[r2SCAN] low-density a-InGaZnO4 model with ρ = 4.75 g·cm⁻³, In atom (bonded to 5 O; 2.52 Å from the defect) at an O vacancy holding two H (charge 0; as two H on metals; the missing O was bonded to 1 In and 3 Zn; nearest metals Zn at 1.9 Å, In at 2.0 Å, Zn at 2.1 Å, Zn at 2.9 Å and Zn at 3.1 Å) (remark: not checked against measurements; a learned potential made the glass; with the core hole its sign may differ): initial-state indium 1s core-electron binding energy minus its mean value in the film without defects = 0.16 eV, initial-state ΔBE(In 1s) vs. the same atom without the defect = 0.00 eV